Computed values

According to harmonic transition-state theory on rev-vdW-DF2, the reaction MoCp(CO)2(NO)* → Mo(CO)2(NO)* + (Cp)* on Mo(110) precovered with 1.7 (Cp) per nm² (slab area 1.75 × 10⁻¹⁴ cm² per cell) (remark: this method missed its lab check on clean surfaces' barriers; an adsorbed state may be short-lived; it may split as it lands; the barrier may be too high, as the path starts above the reactants' lowest state; may be too fast, as any rise to the separated fragments isn't counted) has a decadic logarithm of the forward rate coefficient in s⁻¹ at 200 °C of -17.0, a decadic logarithm of the forward rate coefficient in s⁻¹ at 300 °C of -11.7 and a decadic logarithm of the forward rate coefficient in s⁻¹ at 400 °C of -7.9. At the harmonic transition-state theory on optB88-vdW//rev-vdW-DF2 level, N₂O* decomposition to NO* + N* over Ru(0001) in the presence of coadsorbed ethylcyclopentadienyl (EtCp) at 1.9 nm⁻² (slab area 1.59 × 10⁻¹⁴ cm² per cell) (remark: the same calculation in rev-vdW-DF2 missed its lab check on clean surfaces' barriers) shows a decadic logarithm of the forward rate coefficient in s⁻¹ at 200 °C of 11.5, a decadic logarithm of the forward rate coefficient in s⁻¹ at 300 °C of 11.8, a decadic logarithm of the forward rate coefficient in s⁻¹ at 400 °C of 12.0, a log10 of the reverse rate constant in s⁻¹ at 300 °C, per site at unit coverages of -5.0 and a log₁₀ of the reaction probability per gas-surface collision at 300 °C, without blocking by the layer of 0.0.